Computed values

Crystal & Symmetry & Case & Method & Maximum atom-resolved spin moment [μ_B] \\
\hline
trigonal Pr₂O₂Se & P-3m1, #164 & - & HSEsol & 1.893 \\
rhombohedral WMoS₄ & R3m, #160 & neutral W vacancy, 24-site supercell & HSE06 & 0.000 \\